PBEsol gives HfTiN2S (I4mm) (biaxial ε∥ = -0.5%, (001) plane) (remark: without LO-TO splitting) a highest phonon wavenumber at q = 0 (without LO–TO splitting) of 683 1/cm. r2SCAN predicts that ordered Cs0.25K0.25Rb0.5LiTe (I4mm) (biaxial ε∥ = -0.75%, (001) plane) (remark: without LO-TO splitting) has a highest phonon wavenumber at q = 0 (without LO–TO splitting) of 322 1/cm. LDA predicts that PbTiF6 (Fm-3m) (remark: without LO-TO splitting) has a highest phonon wavenumber at q = 0 (without LO–TO splitting) of 646 1/cm. PBEsol gives MgPbTi2O6 (Pmm2) (remark: without LO-TO splitting) a highest phonon wavenumber at q = 0 (without LO–TO splitting) of 771 1/cm. MACE-MPA-0 (machine-learned potential) gives ordered Mg0.25Zn0.75O (P-4m2) (in the CdZn3O4 lattice) (remark: without LO-TO splitting) a highest phonon wavenumber at q = 0 (without LO–TO splitting) of 512 1/cm. GAM gives ordered Ca2PCl0.5Br0.5 (P2/m) (remark: without LO-TO splitting) a highest phonon wavenumber at q = 0 (without LO–TO splitting) of 297 1/cm. r2SCAN gives Pb4SnSe2Te3 (R3m) (remark: without LO-TO splitting) a highest phonon wavenumber at q = 0 (without LO–TO splitting) of 139 1/cm. r2SCAN+D3(BJ) predicts that Hf2NbSe2Te4 (P3m1) (+1.5% uniaxial strain along [11-20], other dimensions held) (remark: without LO-TO splitting) has a highest phonon wavenumber at q = 0 (without LO–TO splitting) of 247 1/cm. GFN1-xTB (tight binding) gives ordered Al0.5Ga0.5Sb0.25As0.75 (Pmm2) (remark: without LO-TO splitting) a highest phonon wavenumber at q = 0 (without LO–TO splitting) of 358 1/cm. HSE06+D3 gives ScInS3 (P21/m) (remark: without LO-TO splitting) a highest phonon wavenumber at q = 0 (without LO–TO splitting) of 386 1/cm. PET-OMat-S (machine-learned potential) gives D03 Fe3Si (uniaxial [001] strain of -1.6%) (remark: without LO-TO splitting) a highest phonon wavenumber at q = 0 (without LO–TO splitting) of 341 1/cm. r2SCAN gives LiGaSeS (I212121) (biaxial ε∥ = -1.5%, (001) plane) (remark: without LO-TO splitting) a highest phonon wavenumber at q = 0 (without LO–TO splitting) of 378 1/cm. GFN1-xTB (tight binding) predicts that ordered Ge0.625Si0.375 (R3m) (remark: without LO-TO splitting) has a highest phonon wavenumber at q = 0 (without LO–TO splitting) of 328 1/cm. HSE06 predicts that ZrMnCoGe (F-43m) (remark: without LO-TO splitting) has a highest phonon wavenumber at q = 0 (without LO–TO splitting) of 278 1/cm. PET-MAD-S 1.6 (machine-learned potential) predicts that LiPF6 (Fm-3m) (remark: without LO-TO splitting) has a highest phonon wavenumber at q = 0 (without LO–TO splitting) of 819 1/cm. PET-OMat-S (machine-learned potential) gives Ta2V2WFe (P4mm) (remark: without LO-TO splitting) a highest phonon wavenumber at q = 0 (without LO–TO splitting) of 288 1/cm. PBEsol predicts that CuHg2GaS4 (I-4) (remark: without LO-TO splitting) has a highest phonon wavenumber at q = 0 (without LO–TO splitting) of 338 1/cm. r2SCAN predicts that IrNi7 (Fm-3m) (remark: without LO-TO splitting) has a highest phonon wavenumber at q = 0 (without LO–TO splitting) of 295 1/cm. PBEsol gives Ti2CuIn (P4/mmm) (remark: without LO-TO splitting) a highest phonon wavenumber at q = 0 (without LO–TO splitting) of 293 1/cm. rVV10 predicts that ZrSn3SSe7 (P3m1) (remark: without LO-TO splitting) has a highest phonon wavenumber at q = 0 (without LO–TO splitting) of 286 1/cm. PET-OMat-S (machine-learned potential) gives ordered PbSnS0.5Se1.5 (Pmm2) (uniaxial [010] strain of -1.5%) (remark: without LO-TO splitting) a highest phonon wavenumber at q = 0 (without LO–TO splitting) of 179 1/cm. PBEsol predicts that Zr3MnO (Pm-3m) (uniaxial [110] strain of -1%) (remark: without LO-TO splitting) has a highest phonon wavenumber at q = 0 (without LO–TO splitting) of 566 1/cm. r2SCAN gives MgNi3S4 (P-43m) (+1.5% shear strain between [001] and [110]) (remark: without LO-TO splitting) a highest phonon wavenumber at q = 0 (without LO–TO splitting) of 466 1/cm. PBEsol gives PbLaZnNbO6 (R3) (remark: without LO-TO splitting) a highest phonon wavenumber at q = 0 (without LO–TO splitting) of 744 1/cm.